Simulation summary

According to GGA-PBEsol, the band of the O-H stretch of weakly hydrogen-bonded OH bonded to Si (the lower in wavenumber of 2 such; one mode per cell) at the reacting site after the step O-H* + MoOCl4 → O-MoOCl3* + HCl on (101) surface of α-cristobalite SiO2 with 4.9 Q³ silanols/nm² (1.6 nm² surface cell) (remark: not checked against measurements; the product may have lower forms; rough, from few k-points) has a sum of the two in-plane components of the infrared intensity per cell of 930 km/mol. According to r2SCAN+rVV10, the band of the symmetric C-H stretch of CH3 bonded to Si (3 modes per cell) at the reacting site after the step N-H* + SiMe3(NMe2) → N-SiMe3* + HNMe2 on Si(100)-(2×1) surface made up of H–Si–Si–NH2 dimers with all NH2 groups on one side of the row (1.2 nm² surface cell) (remark: not checked against measurements; this method's intensities are noisy on Si and Ge, and weak ones by twofold or more; the product may have lower forms) has an infrared band strength per cell for out-of-plane polarisation of 1.0 km/mol.